Simulation summary

crystal	system	method	remark	Mo–O bond density at the electrode/oxide interface [per nm²]	mean interfacial bond length d(Mo-O), electrode to oxide [Å]
Mo(110)/a-Al2O3/Mo(110) sandwich structure with 6.2 additional oxygen atoms per square nanometre	the stack's interface 1	r2SCAN meta-GGA	one small model of the interface	30.3	2.19